| Crystal | System | Method | Remark | Energy of the highest occupied state measured from the wurtzite film's, with the anions as the common reference [eV] | Conduction band minimum relative to that of the wurtzite film, aligned at the anions [eV] |
|---|---|---|---|---|---|
| layered-hexagonal Al0.75Sc0.25N (constrained flat) with O at a 6.25% anion-site fraction and cation vacancies at a 2.08% cation-site fraction for charge balance | clamped to the wurtzite phase's (0001) plane at +3% biaxial strain, one quasi-random Al35Sc12N45O3 cell | HSE06 on r2SCAN+rVV10 geometries | not checked against measurements | 0.89 | -0.24 |
| (Zn, Ti) co-doped layered hexagonal AlN with 8.33% Zn and 8.33% Ti on the cation sites, layers held flat | clamped to the wurtzite phase's (0001) plane at 0% biaxial strain, one quasi-random Al40Zn4Ti4N48 cell | HSE06 on r2SCAN+rVV10 geometries | not checked against measurements | 0.93 | 0.29 |